Simulation summary

Compound & Symmetry & Case & Theory & Remark & Result \\
\hline
ordered BaSn$_{0.5}$Ge$_{0.5}$ & No. 38 & - & r2SCAN meta-GGA & - & D(E) averaged from about 0.2 eV below to about 0.2 eV above E$_{F}$ 0.303 states/eV per atom; average Fermi velocity 3.121 10⁵ m/s \\
CaP$_{4}$Zn$_{5}$ & No. 164 & - & DFT (PBEsol) & - & ΔE$_{f}$ -0.4 eV atom⁻¹ \\
CaInLiSc & No. 216 & - & BEEF-vdW & without LO-TO splitting & highest-frequency Γ mode without LO–TO splitting 199 cm^-1 \\
Mo4S7Se & Cm & - & PET-MAD-S 1.6+D3(BJ) (machine-learned potential) & - & mean atomic volume 18 Å³ per atom \\
ILi$_{4}$N & No. 129 & - & DFT-LDA & doubtful: the gap is so narrow that the bands may be inverted & hole effective mass (harmonic mean over directions) 0.889 m₀ \\
F$_{4}$N$_{2}$V & No. 2 & - & HSE06+D3(BJ) & - & total magnetic moment per atom 0.1 μB per atom \\
ZrMnCoGe & F-43m & -1.5% biaxial strain in the (001) plane & DFT (PBEsol) & - & lowest zone-center optical phonon frequency (negative if imaginary) 193.8 cm^-1 \\
L12 Ni3Co & Pm-3m & +0.8% biaxial strain in the (001) plane & DFT (PBEsol) & without LO-TO splitting & highest-frequency Γ mode without LO–TO splitting 289 cm^-1 \\